Simulation summary

| Formula | Space group | Case | Theory | Remark | Result |
|---|---|---|---|---|---|
| tetragonal RuFe3Al4 | P4/mmm | - | HSE06 | doubtful: it relaxed to a cell whose proportions differ from the given one's by over 8% | theoretical VBM–CBM gap 0.00 eV |
| tetragonal NaLaTi2O6 | P4/mmm | +0.8% axial strain in the [110] direction | revTPSS | - | theoretical Eg (direct) 2.243 eV |
| monoclinic MgSnAs2O8 | C2/m | lattice parameters set to MgSnP2O8 values | r²SCAN | - | theoretical Eg (direct) 2.628 eV |
| CrCo2Ge Heusler alloy | - | - | LDA | - | volume 11.0 A^3/atom |
| tetragonal CaAg6Si2 | P4/mmm | - | PET-OMAD-S (machine-learned potential) | - | lowest Γ-point phonon frequency excluding acoustic modes (imaginary reported as negative) 75.79 cm-1 |
| rhombohedral Ti3O | R32 | - | r²SCAN | - | electronic DOS in a window of about ±0.4 eV centered on the Fermi energy 0.679 states/eV per atom |
| tetragonal YScGa2N4 | I-4m2 | - | PBEsol | - | electron effective mass m* 0.46 m_0 |
| orthorhombic MoSTe | Imma | - | MACE-MPA-0 (machine-learned potential) | - | ΔHf -0.01 eV/atom |